We ran r²SCAN on neutral hydrogen in an interstitial position (H_i) in SnAlGa5 (space group P4/mmm, no. 123) (28-atom host supercell) and found that its largest shift of a host atom is 0.225 Å.

When bismuth substituting for titanium (BiTi) in TiCr2NiO6 (space group R3, no. 146) (site fraction 1/4) is calculated with TM, the net spin moment of the cell is 15 μB and the largest spin moment on one atom is 2.757 μB.